First-principles data

Within r²SCAN+U, monoclinic TiMnLaSrO6 (Pc) is found to have an electron mass (along b) of 0.96 m_e, an electron mass (at 4° from a) of 0.99 m_e and an electron mass (at 4° from the normal to the ab plane) of 1.3 m_e.
Within r²SCAN shifted to the HSE06 gap, rhombohedral RuRaF6 (R-3m) is found to have a refractive index at 589 nm (across c) of 1.67 and a refractive index at 589 nm (along c) of 1.69.
NiMn2I6 (C2/m) was studied in r²SCAN+U+rVV10, where its hole mass (along b) equals 0.81 m_e, its hole mass (at 6° from the normal to the bc plane) equals 1.5 m_e and its hole mass (at 6° from c) equals 1.9 m_e.
rhombohedral Y8As3PSe4 (R-3m) was studied in DFT-r2SCAN, where its volume equals 24.2 Å³/atom.